Compound	System	Theory	Remark	Result
proton-assisted ligand exchange of aqueous [Sn(OH)4(H2O)2] with Cl⁻ ([Sn(OH)4(H2O)2] + Cl⁻ + H⁺ ⇌ [SnCl(OH)3(H2O)2] + H2O)	-	DLPNO-CCSD(T)/CBS//B3LYP-D4 plus ωB97M-V/SMD solvation with no outer waters and a literature proton hydration energy	not checked against measurements, and ωB97M-V/SMD's mean absolute error on binding constants is 8.1 log units	logarithm of the equilibrium constant (log_10 K) at 25 °C 12.5
initially bare Si0.5Ge0.5(100), with buckled dimers (p(2×2)), after adsorbing 4.9 F per nm²	1.23 nm² surface cell	HSE06//r²SCAN+rVV10	a rebuilt layer, which a real surface needn't reach; one random arrangement of the alloy; r2SCAN+rVV10 missed its lab check on level shifts	VBM of the upper half of the slab vs. vacuum -6.06 eV; LUMO level of the upper half of the slab relative to vacuum -5.30 eV
absorbed moisture (a single H2O, molecular or as two -OH groups) in amorphous indium-gallium-zinc oxide with a metal atom ratio of 4:2:3	at a site beside a void where it rests at charge 0 as two hydroxyls, with O bonded to Zn at 2.00 Å, In at 2.28 Å, In at 2.30 Å, and O bonded to Ga at 1.92 Å, In at 2.25 Å	DFT (r2SCAN)	a learned potential made the glass; not checked against measurements, and a related check on crystals missed; one site in one model	energy of two hydroxyls relative to the intact molecule -0.89 eV
gas-phase reaction Te(CF3)2 → Te(CF3) + CF3	-	a collision-limit estimate on PBE0-D3(BJ)	not checked against measurements; spin-orbit coupling is treated only roughly	common logarithm of an upper bound on the high-pressure-limit rate constant in s⁻¹ at 200 °C -2.9; common logarithm of an upper bound on the high-pressure-limit rate constant in s⁻¹ at 300 °C 1.0; common logarithm of an upper bound on the high-pressure-limit rate constant in s⁻¹ at 400 °C 3.7